Simulation summary

Sc2O2S [P-3m1] was studied in N12, where its E_form equals -2.95 eV per atom. In the lab, Sc2O2S (hexagonal, P63/mmc) shows a formation enthalpy of -1828 kJ/mol, or -3.789 eV/atom (298 K).

Within vdW-DF-cx, trigonal LaPtAsO6 [#149] is found to have an E_form of -1.80 eV per atom.

tetragonal FeCoSi4 [#97] was studied in HSE06, where its E_form equals 0.01 eV per atom.

tetragonal PbSi5C6 [#115] was studied in PET-OMat-S (machine-learned potential), where its E_form equals 0.12 eV per atom.

trigonal GaAl3AsP3 [#156] was studied in HSE06, where its E_form equals -0.65 eV per atom.

Within PET-OMat-S (machine-learned potential), trigonal HfNb2RuN4 [#156] is found to have an E_form of -0.71 eV per atom.

ZrV2C2 [Immm] was studied in r2SCAN+D3(BJ), where its E_form equals -0.78 eV per atom.

Within optB88-vdW, Cs4PdPtH4 [Cmmm] is found to have an E_form of -0.36 eV per atom.

Within PBEsol, trigonal CuAu2AgIn [#156] is found to have an E_form of 0.00 eV per atom.

Within PBEsol+D3, tetragonal indium monoxide [#139] is found to have an E_form of -1.40 eV per atom.

Within HSE06, monoclinic LaZnAl [#12] (remark: doubtful: it includes the strain energy of another functional's geometry) is found to have an E_form of -0.38 eV per atom.

monoclinic HgPb2ZnTe4 [#12] was studied in PET-OMat-S (machine-learned potential), where its E_form equals -0.23 eV per atom.

hexagonal NaGaGe [#194] was studied in SevenNet-0+D3(BJ) (machine-learned potential) (remark: doubtful: it relaxed to a cell whose proportions differ from the given one's by over 8%), where its E_form equals -0.16 eV per atom.

Within r2SCAN+SOC, orthorhombic Cs2SnP2 [#72] is found to have an E_form of -0.52 eV per atom.

Within optB86b-vdW, Hg2Mg3S4Se [R3m] (remark: doubtful: it includes the strain energy of another functional's geometry) is found to have an E_form of -0.98 eV per atom.

Within PET-OMat-S (machine-learned potential), hexagonal SrZnAg [#187] is found to have an E_form of -0.30 eV per atom.

orthorhombic Ba2NiN2 [#69] was studied in HSE06, where its E_form equals -0.53 eV per atom.

TaNb2Bi3 [I41md] was studied in mBEEF, where its E_form equals 0.34 eV per atom.

monoclinic InAlTe3 [#9] was studied in rMS-RPBEl, where its E_form equals -0.40 eV per atom.

monoclinic Cd2BeZnS2Se2 [#6] was studied in LDA (remark: doubtful: it includes the strain energy of another functional's geometry), where its E_form equals -0.70 eV per atom.

tetragonal Cs2PoBr5Cl [#107] was studied in r2SCAN+rVV10 (remark: doubtful: it includes the strain energy of another functional's geometry), where its E_form equals -1.56 eV per atom.

Within SevenNet-0 (machine-learned potential), orthorhombic Cu2TiTe3 [#44] is found to have an E_form of -0.27 eV per atom.

trigonal TaWN2 [#157] was studied in SevenNet-0 (machine-learned potential) (remark: doubtful: it relaxed to a cell whose proportions differ from the given one's by over 8%), where its E_form equals -0.53 eV per atom.

trigonal Sn2S2SeTe [#156] was studied in LAK (remark: doubtful: it includes the strain energy of another functional's geometry), where its E_form equals -0.27 eV per atom.